formula	space group	method	computed band gap [eV]	experimental value
Be$_2$Ge$_2$AsP$_3$	C2	DFT-HSE06	1.48	-
PtSnTe (platinum tin telluride)	P2$_1$3	DFT-HSE06	0.25	-
SrHgSn	P63mc	DFT-HSE06	0.00	-
Ca$_2$OI$_2$	Ibam	r2SCAN+rVV10	3.99	-
chalcopyrite CuAlS2	I-42d	DFT-HSE06	3.14	band gap 3.5 eV (chalcopyrite, 298 K)
S2Br2	Aea2	DD-r2SCANH with spin-orbit coupling	3.66	-
Sr$_2$Ru$_3$O$_8$ (strontium ruthenium oxide)	C2/m	PBE0	2.71	-
Ba$_6$N$_3$Br$_2$F	C2/m	DFT-HSE06	1.95	-
GaSe2	P-1	r2SCAN+rVV10	0.73	-
cubic K$_2$Sn$_2$O$_3$	-	GW (G₀W₀@HSE06)	2.68	-
intermetallic Ba$_2$NiZn	R3m	DFT-r2SCAN	0.00	-
Cd$_2$As$_2$O$_7$	C2/c	GW (G₀W₀@r2SCAN)	4.52	-
Ba$_2$Mg(BO$_3$)$_2$	R$\bar{3}$m	DFT-r2SCAN	5.60	-
Ag2CuTaTe4	No. 111	DFT-HSE06	1.75	-
FeTa$_2$S$_6$ (iron tantalum sulfide)	Cm	DFT-r2SCAN	1.38	-
intermetallic Y$_3$Pt	Pnma	DFT-r2SCAN	0.00	-